DFT results

Calculations on gaseous TiHCl3 (name: trichlorohydridotitanium) with ωB97X-D3(BJ) yield a stockholder (Hirshfeld) charge on Ti of 0.44 e, a stockholder (Hirshfeld) charge on H of -0.09 e and a Hirshfeld (stockholder) charge of each Cl atom of -0.12 e.